Within HISS + one-dimensional multiphonon theory with HSE06 coupling, the Ge_Ga-Va_N complex in GaN (total spin moment of 0 μB in the +2 charge state and 1 μB in the +1 charge state, with a metastable structure in the +1 charge state) (remark: the pair isn't bound at some charges; from an extrapolated curve; such values missed their lab check badly, and real capture can be far faster) is found to have a direct multiphonon capture cross-section at 300 K (electron capture at charge +2) of 3.5e-14 cm². The Pt_Si-C_i complex in Si (total spin moment of 1 μB in the +1 charge state and 0 μB in the 0 charge state, with a metastable structure in the 0 charge state) was studied in HISS + one-dimensional multiphonon theory with HSE06 coupling (remark: the same atoms are lower as another defect; a lower electronic state was found; other routes probably dominate; such values missed their lab check badly, and real capture can be far faster), where its direct multiphonon capture cross-section at 300 K (hole capture at charge 0) equals 8e-22 cm². Bi_La in hexagonal La2O3 in #164 (overall spin moment 1 μB when the defect charge is +1, 0 μB when it is 0) was studied in r2SCAN + one-dimensional multiphonon theory with HSE06 coupling (remark: one charge is never the lowest (negative U); the host also self-traps holes; from an extrapolated curve; such values missed their lab check badly, and real capture can be far faster), where its direct multiphonon capture cross-section at 300 K (hole capture at charge 0) equals 3.9e-15 cm². Within HISS + one-dimensional multiphonon theory with HSE06 coupling, S_O in HfO4Zr in #7 (O site, 2 Hf + 1 Zr neighbours at a mean 2.11 Å, net moment 1 μB at charge +3 and 0 μB at charge +2, metastable form at charge +2) (remark: one charge is never the lowest (negative U); the carrier changes its orbital on the way; the host also self-traps holes; from an extrapolated curve; other routes probably dominate; such values missed their lab check badly, and real capture can be far faster) is found to have a direct multiphonon capture cross-section at 300 K (hole capture at charge +2) of 3e-21 cm². Fe_i in baddeleyite-type HfO2 (overall spin moment 2 μB when the defect charge is 0, 1 μB when it is -1) was studied in HISS + one-dimensional multiphonon theory with HSE06 coupling (remark: such values missed their lab check badly, and real capture can be far faster), where its direct multiphonon capture cross-section at 300 K (electron capture at charge 0) equals 2e-16 cm². The Zn_In-Va_In complex in cubic In2O3 (first In site 6-coordinate by O, mean 2.18 Å, second In site 6-coordinate by O, mean 2.19 Å, spin-only moments 3 μB (charge +1) and 2 μB (charge 0)) was studied in DD-r2SCAN + one-dimensional multiphonon theory with HSE06 coupling (remark: the same atoms are lower as another defect; the spin is unsure; the carrier changes its orbital on the way; the host also self-traps holes; from an extrapolated curve; near or past the s-wave limit, so it only shows fast capture; such values missed their lab check badly, and real capture can be far faster), where its direct multiphonon capture cross-section at 300 K (hole capture at charge 0) equals 7.7e-15 cm². Within DD-r2SCAN + one-dimensional multiphonon theory with HSE06 coupling, Fe_Y in bixbyite O3Y2 (Y site surrounded by 6 O atoms averaging 2.28 Å away, m_tot(q = +2) = 3 μB, m_tot(q = +1) = 4 μB) (remark: the host also self-traps holes; such values missed their lab check badly, and real capture can be far faster) is found to have a direct multiphonon capture cross-section at 300 K (hole capture at charge +1) of 4e-19 cm². Within HISS + one-dimensional multiphonon theory with HSE06 coupling, Si on C's site next to interstitial H in 4H-SiC in P63mc (on the hexagonal site of C, net spin 1 μB at charge 0 and 0 μB at charge -1, in a metastable form at charge -1) (remark: one charge is never the lowest (negative U); such values missed their lab check badly, and real capture can be far faster) is found to have a direct multiphonon capture cross-section at 300 K (electron capture at charge 0) of 3.2e-16 cm². A vacancy of Zn next to interstitial H in wurtzite ZnO in P63mc (net spin 1 μB at charge 0 and 0 μB at charge -1) was studied in HSE06 + one-dimensional multiphonon theory (remark: from an extrapolated curve; near or past the s-wave limit, so it only shows fast capture; such values missed their lab check badly, and real capture can be far faster), where its direct multiphonon capture cross-section at 300 K (hole capture at charge -1) equals 1.1e-12 cm², its direct multiphonon capture cross-section at 150 K (hole capture at charge -1) equals 2.3e-12 cm², its direct multiphonon capture cross-section at 450 K (hole capture at charge -1) equals 7.1e-13 cm², its direct multiphonon capture coefficient at 300 K (hole capture at charge -1) equals 1e-05 cm³/s and its activation energy of the capture cross-section near 300 K (hole capture at charge -1) equals -0.03 eV. Ru on Cd's site in zinc-blende CdTe in F-43m (net spin 3 μB at charge +1 and 4 μB at charge 0, in a metastable form at charge +1) was studied in DD-r2SCAN + one-dimensional multiphonon theory with HSE06 coupling (remark: a lower electronic state was found; from an extrapolated curve; near or past the s-wave limit, so it only shows fast capture; such values missed their lab check badly, and real capture can be far faster), where its direct multiphonon capture cross-section at 300 K (hole capture at charge 0) equals 9.6e-14 cm². Within r2SCAN + one-dimensional multiphonon theory with HSE06 coupling, the Mg_Zn-N_O complex in GaInO4Zn in #10 (cation-ordered structure, O site coordinated by 2 Ga + 2 Zn, average distance 2.03 Å, total magnetic moment 1 μB for q = +2 and 0 μB for q = +1, metastable configuration for q = +2) (remark: one charge is never the lowest (negative U); the pair isn't bound at some charges; from an extrapolated curve; other routes probably dominate; depends on where the coupling is taken; such values missed their lab check badly, and real capture can be far faster) is found to have a direct multiphonon capture cross-section at 300 K (electron capture at charge +2) of 2e-15 cm². Within r2SCAN + one-dimensional multiphonon theory with HSE06 coupling, the P_Si-Va_N complex in beta-N4Si3 (N site surrounded by 3 Si atoms averaging 1.74 Å away, m_tot(q = -1) = 1 μB, m_tot(q = -2) = 0 μB) (remark: one charge is never the lowest (negative U); the carrier changes its orbital on the way; such values missed their lab check badly, and real capture can be far faster) is found to have a direct multiphonon capture cross-section at 300 K (electron capture at charge -1) of 1.5e-16 cm².